Calculated properties

- single interstitial K atom in a-SiOCN:H with 11% H, charge state +1, averaged over the lowest-energy site in each cell: r2SCAN (remark: this method missed its lab check; the glass is a bond-switching model) first-neighbour distance of the K atom 2.68 Å